## Si substituting for Ni at the Σ5 (310)[001] symmetric tilt grain boundary in NiAl with the CsCl structure, one segregated atom for every 0.78 nm² of boundary
RPBE results
remark: not checked against measurements; the solute relaxes over 1 Å off that site
minimum segregation energy over all sites, relative to a substitutional site in bulk NiAl (negative if bound): -1.38 eV